ordered W0.5Mo0.5Te2 (P2_1/m) by rVV10 -> lattice parameter a 6.391 angstrom, b-axis length 3.562 angstrom, c-axis length 14.20 angstrom, crystal density 8.125 g/cc, average nearest-neighbor distance 2.786 angstrom, cell angle beta (conventional cell) 91.62 deg
L10 NiCu (P4/mmm), -2.4% biaxial strain in the (001) plane, other dimensions held by r2SCAN (remark: without LO-TO splitting) -> maximum zone-center phonon frequency (no LO-TO splitting) 315 cm⁻¹